r2SCAN meta-GGA run on rock-salt YSe finished: density of states within about 0.4 eV of the Fermi energy = 0.451 states/eV per atom
r2SCAN meta-GGA run on HfPt₆Ga (space group P4/mmm, #123), neutral N interstitial (Nᵢ), 32-atom supercell finished: density of states within about 0.4 eV of the Fermi energy = 0.404 states/eV per atom
r2SCAN meta-GGA run on Ti₄AlGeC₂ (space group P6̄m2, #187), neutral Al vacancy (V_Al), 32-atom supercell finished: average nearest-neighbor outward relaxation at the defect site = 0.007 Å, maximum displacement of a host atom from its unrelaxed position = 0.032 Å
MACE-MPA-0 (machine-learned potential) run on CoSn₂(101) surface (space group I4/mcm, #140), thickness t = 4.1 Å finished: E_surf = 0.80 J m-2
r2SCAN meta-GGA run on Rb₂AgBr₃Cl (space group Amm2, #38) finished: cell length a = 4.436 Å, b-axis lattice constant = 10.54 Å, cell parameter along the c axis = 10.98 Å
PBEsol+SOC run on UIrSi3 (space group I4mm) (remark: doubtful) finished: density of states within about 0.2 eV of the Fermi energy = 1.213 states/eV per atom, maximum spin magnetic moment on a single atom = 1.448 Bohr magnetons, maximum absolute site-resolved orbital moment m_orb = 1.937 Bohr magnetons
DFT (PBEsol) run on GaAl2B2As5 (space group R3m) finished: bulk modulus B = 86 GPa
DFT (PBEsol) run on La₈Sn₅P (space group I4̄, #82), Sb-on-Sn substitution (Sb_Sn) (site 1 of 2), substituted fraction x = 1/10 finished: substitution energy E_sub = -0.87 eV
DFT (PBEsol) run on LuZn₁₂ (space group C2/m, #12), In-on-Zn substitution (In_Zn) (10-fold site), substituted fraction x = 1/24 finished: density of states within about 0.4 eV of the Fermi energy = 0.212 states/eV per atom
WC run on CaPtAs (space group Pmc2₁, #26), Sc-on-Ca substitution (Sc_Ca) (next to 4 As and 6 Pt), substituted fraction x = 1/8 (remark: doubtful: it includes the strain energy of another functional's geometry) finished: substitution energy E_sub = 0.06 eV
PET-OMAD-S (machine-learned potential) run on Rh₅Pt₃ (space group P4/mmm, #123) finished: lowest q = 0 optical phonon frequency ν_opt (minus sign if imaginary) = 63.35 cm-1
r²SCAN+rVV10 run on cotunnite-type MnF₂(010) surface (space group Pnma, #62), thickness t = 10.5 Å (remark: not the ground state; doubtful: the cells may differ in a second way, such as a distortion that only some of them made, so their differences needn't come from the stated change) finished: E_surf = 0.62 J m-2
HSE06 hybrid DFT run on MgCd₂Zn₅O₈ (space group Pm, #6), neutral O vacancy (V_O) (site 3 of 8), relative to the pure elements, supercell of 32 atoms (remark: doubtful: it includes the strain energy of another functional's geometry) finished: energy of formation = 1.81 eV
DFT (PBEsol) run on LaFe₂AlO₆(100) surface (space group Imm2, #44), thickness t = 8.4 Å finished: E_surf = 1.02 J m-2
r2SCAN meta-GGA run on Hg₂Zn₃Se₃Te₂ (space group Cm, #8) finished: formation energy = -0.50 eV/atom
HSE06 hybrid DFT run on RbGeFBr₂ (space group P2₁/m, #11), Ga-on-Ge substitution (Ga_Ge), substituted fraction x = 1/6 finished: calculated widest band gap in the vicinity of the Fermi level = 1.972 eV, calculated occupied-unoccupied gap = 1.972 eV, total spin magnetic moment of the cell = 1 Bohr magnetons, maximum spin magnetic moment on a single atom = 0.144 Bohr magnetons
HSE06 hybrid DFT run on W2MoCrN4 (space group P-6m2), (11-20) surface, 7.0 Å film (remark: doubtful: it includes the strain energy of another functional's geometry) finished: E_surf = 2.35 J m-2
DFT (PBEsol) run on Pt₂NiCu₅ (space group Pmmm, #47), neutral Cu-on-Pt antisite (Cu_Pt), 32-atom supercell finished: density of states within about 0.4 eV of the Fermi energy = 0.849 states/eV per atom
PET-OMat-S (machine-learned potential) run on CoPt₃Ni₃ (space group R3m, #160) finished: elastic constant C44 = 68.74 GPa, ν (Hill average) = 0.319, speed of sound (longitudinal, polycrystalline) = 4.742 km/s, polycrystalline shear wave velocity = 2.443 km/s, θ_D^el = 344.6 K
DFT (PBEsol) run on Sc₂ZrIr₉ (space group P4/mmm, #123), neutral Ir-on-Sc antisite (Ir_Sc), 24-atom supercell finished: density of states within about 0.4 eV of the Fermi energy = 0.762 states/eV per atom
r2SCAN meta-GGA run on Pb₃Sn₃S₄Te₂ (space group Cm, #8) (remark: doubtful: the gap is so narrow that the bands may be crossed or inverted) finished: calculated band gap = 0.11 eV
AM05 run on Fe₂CrMn (space group Immm, #71) finished: density of states within about 0.4 eV of the Fermi energy = 1.212 states/eV per atom, spin polarization around the Fermi energy = 41.54 %, maximum spin magnetic moment on a single atom = 2.189 Bohr magnetons
MACE-MPA-0 (machine-learned potential) run on Sc₂TiRh₅B₂ (space group P4/mbm, #127), P-on-B substitution (P_B), substituted fraction x = 1/8 finished: substitution energy E_sub = -0.26 eV
r2SCAN meta-GGA run on InGa₂P₂Sb (space group Cm, #8), neutral Ga vacancy (V_Ga) (next to 2 P and 2 Sb), relative to the pure elements, supercell of 36 atoms (remark: doubtful) finished: energy of formation = 3.03 eV
HSE06 hybrid DFT run on BaSrCuGe, (112̄0) slab, thickness ≈ 9 Å, indices referred to the ordered cell, La substituted for the outermost Ba (remark: doubtful) finished: vacuum work function = 2.95 eV
HSE06 hybrid DFT run on Ra2LaOsO6 (space group Fm-3m) (remark: not the ground state) finished: total magnetic moment per atom = 0.30 μB/atom
HSE06 hybrid DFT run on KAg₃Te₂(110) surface (space group C2/m, #12), thickness t = 8.6 Å finished: CBM depth below vacuum = 2.86 eV
DFT (PBEsol) run on Ti3RuZn2 (space group P4/mmm) (remark: without LO-TO splitting) finished: highest phonon wavenumber at q = 0 (without LO–TO splitting) = 308 cm-1
r²SCAN+SOC run on LaSnBi₂ (space group P4/mmm, #123), neutral He interstitial (Heᵢ), 32-atom supercell finished: density of states within about 0.4 eV of the Fermi energy = 0.590 states/eV per atom
HSE06 hybrid DFT run on MgZrCo2 (space group Fm-3m), (110) surface, 6.5 Å film finished: calculated band gap = 0.00 eV
HSE06 hybrid DFT run on Na₂Li₂PbSb₂ (space group R3̄m, #166) finished: cell length a = 4.943 Å, cell parameter along the c axis = 25.52 Å, ρ = 4.711 g/cm³, mean nearest-neighbour (NN) spacing = 3.033 Å, closest atom–atom distance = 2.919 Å
HSE06 hybrid DFT run on ordered Sn₀.₂₅Ge₀.₁₈₇₅Si₀.₅₆₂₅ (space group Pm, #6), Al-on-Sn substitution (Al_Sn) (next to 2 Si and 2 Sn), substituted fraction x = 1/8 finished: calculated widest band gap in the vicinity of the Fermi level = 0.364 eV, calculated occupied-unoccupied gap = 0.000 eV